Computed values

Formula, System, Functional, Remark, Initial-state ΔBE(O 1s) vs. the O mean in the defect-free film [eV], "O 1s binding energy shift in the initial-state approximation, relative to the same atom without the defect [eV]"
non-crystalline In-Zn oxide of metal composition In:Zn = 1:2, "O atom (bonded to 1 In and 3 Zn; 3.99 Å from the defect) at an O vacancy holding two H (charge +2; as one H on metal and a hydroxyl; the missing O was bonded to 2 In and 2 Zn; nearest metals In at 2.1 Å, Zn at 2.1 Å, Zn at 2.4 Å, In at 2.8 Å and Zn at 3.0 Å)", r2SCAN, "not checked against measurements; a learned potential made the glass; without the cell's charged background, about 0.2 eV higher per unit of positive charge; with the core hole its sign may differ", -0.57, 0.08